Zr3RuO, thin film exposing the (110) face, slab thickness of about 9 Å, surface indexed in the ordered cell | DFT-HSE06 (remark: doubtful: this k-mesh is coarse for a metal) | work function: 3.31 eV
Fe2P-type palladium silicide | DFT-PBEsol | density of states within about 0.4 eV of the Fermi level: 0.227 states/eV per atom
CaAg2ZnF8 (space group C2/m) | DFT-r2SCAN | volume: 14.3 Å³ per atom
Sc3Bi2Se (space group C2/m), neutral Bi vacancy (site 2 of 3), 36-atom cell | DFT-r2SCAN | mean outward shift of the defect site's first shell of neighbours: -0.022 Å | largest shift of a host atom: 0.059 Å